{"compound": "Al2 Cu1 Ir1", "space_group": "P-6m2, hexagonal", "method": "LDA", "remark": "doubtful", "mean Fermi velocity [10⁵ m/s]": 4.841}
{"compound": "CsCl-type IrAl", "method": "PBEsol", "bulk modulus [GPa]": 250}
{"compound": "rock-salt CsCl", "method": "GW (G0W0 from PBE)", "calculated smallest direct gap [eV]": 7.689, "measured": "CsCl (Pm-3m): band gap = 8.1 eV"}
{"compound": "fcc Al", "system": "+2% [001] uniaxial strain, lateral dimensions fixed", "method": "r²SCAN", "resistivity from phonons at 300 K (in the basal plane) [μΩ cm]": 2.311, "resistivity from phonons at 300 K (along c) [μΩ cm]": 2.274, "electron-phonon coupling constant λ": 0.402, "electrons' mean free path at 300 K [nm]": 25.07, "measured": "unstrained Al (Fm-3m): resistivity = 2.65 μΩ cm (bulk metal), resistivity = 2.6 μΩ cm (293 K), electron–phonon coupling constant = 0.38 (by McMillan's formula)"}